Calculated properties

o-hafnium dioxide in Pca2_1, no. 29, vacancy-titanium pair (V_O–Ti_Hf), charge -2, spin 1, on the O site with 4 Hf at a mean 2.18 Å, about C1 symmetry, nucleus: Ti with 6 O at 2.19 to 2.36 Å, part of the defect and with the most spin; DD-PBE0 on HSE06 geometries (remark: transition-metal guests' couplings missed their lab check; the electron may be partly the host's own; the orbital term is left out, and may be large); ⁴⁷Ti anisotropic hyperfine coupling b (A∥ = a + 2b): -3.09 MHz
w-aluminium nitride, hydrogen-titanium pair (H_i–Ti_Al), charge +1, spin 1/2, about Cs symmetry, nucleus: Ti with 4 N at 1.94 to 2.14 Å, part of the defect and with the most spin; DD-PBE0 on HSE06 geometries (remark: transition-metal guests' couplings missed their lab check; this charge is never the stable one; the orbital term is left out, and may be large); ⁴⁷Ti anisotropic hyperfine coupling b (A∥ = a + 2b): 15.5 MHz
c-indium sesquioxide, titanium-magnesium pair (Ti_In–Mg_In), charge +1, spin 1/2, on the In site with 6 O at a mean 2.18 Å and the In site with 6 O at a mean 2.19 Å, about C1 symmetry, nucleus: Ti with 6 O at 1.93 to 2.06 Å, part of the defect, 1.93 Å from the atom with the most spin; PBEsol on HSE06 geometries (remark: transition-metal guests' couplings missed their lab check; a lower, rearranged state exists; the orbital term is left out, and may be large); ⁴⁷Ti anisotropic hyperfine coupling b (A∥ = a + 2b): 0.01 MHz
germanium-I, titanium interstitial, at the measured lattice, charge +1, spin 3/2, about Td symmetry, nucleus: Ti with 10 Ge at 2.57 to 2.88 Å, part of the defect and with the most spin; HSE (remark: transition-metal guests' couplings missed their lab check; the orbital term is left out, and may be large); ⁴⁷Ti anisotropic hyperfine coupling b (A∥ = a + 2b): 0.00 MHz
rutile titania, hydrogen-gallium pair (H_i–Ga_Ti), charge -1, spin 1/2, about C1 symmetry, nucleus: Ti with 6 O at 1.86 to 2.05 Å, 2.88 Å from the atom with the most spin; PBEsol on HSE06 geometries (remark: hardly checked against measurements for such a metal; the orbital term is left out, and may be large); ⁴⁷Ti anisotropic hyperfine coupling b (A∥ = a + 2b): -1.44 MHz
4H-carborundum, hydrogen-titanium pair (H_i–Ti_Si), 4H polytype, charge 0, spin 1/2, on the quasi-cubic site of Si, about Cs symmetry, nucleus: Ti with 1 H at 1.78 Å and 5 C at 1.98 to 2.55 Å, part of the defect and with the most spin; DD-PBE0 on HSE06 geometries (remark: transition-metal guests' couplings missed their lab check; this charge is never the stable one; the orbital term is left out, and may be large); ⁴⁷Ti anisotropic hyperfine coupling b (A∥ = a + 2b): 11.9 MHz